DFT results

TiN(111), with a full layer of O in the places of the next N, and H on one O in three, surface O atom (bonded to 3 Ti, and to B of the adsorbate; 0.2 Å above the adsorbate-free surface's top heavy atom) beside intact adsorbed BCl3, coverage 1.08 per nm² / PBEsol ΔSCF on r2SCAN+rVV10 geometries (remark: its lab check passed, but had no case like this; an idealized termination) / O 1s binding energy (referenced to the Fermi level, calibrated to one measured line) 531.77 eV
YAG (YAG) (Ia-3d), interstitial Mg (Mg_i) / HSE06 (remark: a lower state may be missing; this method missed its lab check on levels) / ZPL energy for hole capture by the +1 charge state 5.63 eV / Franck–Condon shift for hole capture at charge +1 0.96 eV / mean phonon energy ħω for hole capture at q = +1 61 meV / lower-bound estimate of the Huang–Rhys parameter S for hole trapping in charge state +1 15.6 / classical barrier ΔE_b for non-radiative hole capture in the +1 charge state 5.73 eV / emission maximum assuming radiative hole capture by a center of charge +1 4.68 eV
HfI4 adsorbed on the clean Ir(111) surface, coverage 0.98 per nm², reacted: split into HfI3 (on Ir) and I (on Ir), 1 Hf-I bond opened / vdW-DF2 (remark: the same calculation in r2SCAN+rVV10 missed its lab check; other products may be lower) / E_ads for reactive adsorption from the gas phase (negative if exothermic) -2.26 eV
amorphous indium gallium zinc oxide with an atomic ratio of In:Ga:Zn = 2:1:2, O atom (bonded to 2 In, 1 Ga and 1 Zn; 3.47 Å from the defect) at an O vacancy holding one H (charge -1; as H on metal; the missing O was bonded to 2 In and 2 Zn; nearest metals In at 2.2 Å, In at 2.2 Å, Zn at 2.5 Å, Zn at 2.9 Å and Zn at 3.0 Å) / r²SCAN (remark: such values missed their lab check; a learned potential made the glass; it may ionize in a larger cell; metals trap two of the electrons, and in HSE06 such forms are almost never as stable as charge +1; includes a lasting rearrangement of the glass) / ¹⁷O quadrupole coupling C_Q (eQV_zz/h) -1.08 MHz / EFG asymmetry parameter η 0.66
gaseous NHCHCHNH, 10 Pa in a N2 background of 100 Pa / unimolecular rate theory on r2SCAN-D4//PBE0-D3(BJ) (remark: the same calculation in ωB97M-V missed its lab check on main-group rates; faster routes may be missing) / log10 of the upper limit to the total single-step unimolecular decomposition rate in s⁻¹ at 100 °C -33.1 / log10 of the upper limit to the total single-step unimolecular decomposition rate in s⁻¹ at 200 °C -22.4 / log10 of the upper limit to the total single-step unimolecular decomposition rate in s⁻¹ at 300 °C -15.5 / log10 of the upper limit to the total single-step unimolecular decomposition rate in s⁻¹ at 400 °C -10.7 / lower bound on decomposition temperature T_dec, defined by a total one-step unimolecular rate of 0.01 s⁻¹ 740 °C
amorphous indium gallium zinc oxide with an atomic ratio of In:Ga:Zn = 2:1:1, O atom (bonded to 2 In and 1 Ga; to 2 In, 1 Ga and 1 Zn without the defect; 3.15 Å from the defect) at interstitial H (charge -1; as a hydroxyl; nearest metals In at 2.6 Å, In at 2.7 Å, Zn at 2.8 Å, Ga at 2.8 Å and Zn at 3.2 Å) / LAK on r2SCAN geometries (remark: such values missed their lab check; a learned potential made the glass; it may ionize in a larger cell; metals trap two of the electrons, and in HSE06 such forms are almost never as stable as charge +1; the sign means little, as η is near 1) / ¹⁷O quadrupole coupling C_Q (eQV_zz/h) -3.92 MHz
amorphous In-Ga-O with In:Ga = 1:5, In atom (bonded to 6 O; 3.95 Å from the defect) at interstitial H (charge +1; as a hydroxyl; nearest metals Ga at 2.4 Å, Ga at 2.5 Å, In at 2.7 Å, Ga at 2.8 Å and Ga at 3.0 Å) / r²SCAN (remark: such values missed their lab check, which had only other elements; a learned potential made the glass; the sign means little, as η is near 1) / ¹¹⁵In nuclear quadrupole coupling constant (C_Q) 165 MHz / EFG asymmetry parameter η 0.90
reaction SiN(C(CH3)(NCH3))(CH3)* → Me-amd* + Si* on Ni-terminated δ-Ni2Si(100) (axes b < a < c), Me-amd: N,N'-dimethylacetamidinate / harmonic transition-state theory on RPBE//rev-vdW-DF2 (remark: the surface itself rearranges) / log10 k_fwd (s⁻¹) at 200 °C 2.8 / log10 k_fwd (s⁻¹) at 300 °C 4.4 / log10 k_fwd (s⁻¹) at 400 °C 5.6 / log10(k_rev/s⁻¹) at 300 °C, per site at unit coverages 8.1
BH2I⁺ → BHI⁺ + H (gas phase) / ωB97M-V//ωB97X-D3(BJ) (remark: not checked against measurements) / dissociation energy at 0 K 1.92 eV
MFM capacitor at V = 0 (film: Pca21 Hf0.5Zr0.5O2 (001), both electrodes: W (110)), single-domain cation-ordered film of 10 cation layers, sharp interfaces, bcc W electrodes strained to the film lattice, P relative to cubic fluorite / RPBE on r2SCAN+rVV10 geometries (remark: not checked against measurements) / out-of-plane electric field E_film (negative if opposed to the polarization P) 1.5 MV/cm
amorphous In-Ga-Zn oxide (In:Ga:Zn = 4:1:1), O atom (bonded to 2 In, 1 Ga and 1 Zn; to 3 In and 1 Zn without the defect; 1.79 Å from the defect) at interstitial H (charge -1; as a hydroxyl; nearest metals In at 2.4 Å, Zn at 2.5 Å, In at 2.5 Å, In at 2.8 Å and In at 2.9 Å) / r²SCAN (remark: not checked against measurements; a learned potential made the glass; metals trap two of the electrons, and in HSE06 such forms are almost never as stable as charge +1; includes a lasting rearrangement of the glass; without the cell's charged background, about 0.2 eV higher per unit of positive charge; with the core hole its sign may differ) / initial-state O 1s binding energy relative to the average for oxygen in the defect-free film -0.17 eV / defect-induced initial-state shift in the O 1s binding energy of the same atom -0.22 eV
MoOI3 adsorbed on Si-terminated Mo3Si(110) / detailed balance with unit sticking on RPBE//rev-vdW-DF2 (remark: the same calculation in rev-vdW-DF2 missed its lab check on binding energies) / desorption rate constant at 200 °C, log10(k/s⁻¹) -0.3 / desorption rate constant at 300 °C, log10(k/s⁻¹) 3.1 / desorption rate constant at 400 °C, log10(k/s⁻¹) 5.5